Computed values

PBE0-D3(BJ)//ωB97X-D3(BJ) run on gas-phase dissociation Hf(CH2Ph)Cl3 → Hf(CH2Ph)Cl2 + Cl (remark: not checked against measurements) finished: BDE at 0 K = 5.00 eV
harmonic transition-state theory on rev-vdW-DF2 run on SiBr3Cl(ads) → SiBr3(ads) + Cl(ads) on Si-terminated Mo3Si(110) (remark: this method missed its lab check on barriers; DFT didn't follow the whole path) finished: log10 of the forward rate constant in s⁻¹ at 200 °C = 10.4, log10 of the forward rate constant in s⁻¹ at 300 °C = 10.7, log10 of the forward rate constant in s⁻¹ at 400 °C = 11.0, lg(k_rev/s⁻¹) at 300 °C, site-normalised, unit coverages = -1.9, log10 of the fraction of gas-phase collisions with the surface that lead to reaction at 300 °C = -1.1
r²SCAN on HSE06 geometries run on zinc-blende InP in F-43m, O on P's site, charge 0, spin 1/2, about Td symmetry, nucleus: P with 4 In at 2.55 to 2.58 Å, 4.09 Å from the atom with the most spin, mean of 12 alike (remark: the isotropic part lacks core polarization) finished: A_iso(³¹P) = 51.8 MHz, ³¹P anisotropic hyperfine coupling constant b (A∥ = a + 2b) = 6.05 MHz
r²SCAN run on low-density a-InGaZnO4 model with ρ = 4.75 g·cm⁻³, O atom (bonded to 3 In and 1 Ga; 3.38 Å from the defect) at an O vacancy holding one H (charge +1; as H on metal; the missing O was bonded to 2 In and 1 Zn; nearest metals In at 1.7 Å, In at 2.4 Å, Ga at 3.1 Å, Zn at 3.3 Å and In at 3.6 Å) (remark: such values missed their lab check; a learned potential made the glass) finished: ¹⁷O NMR quadrupolar coupling parameter C_Q = 2.57 MHz, quadrupolar asymmetry parameter ηQ = 0.33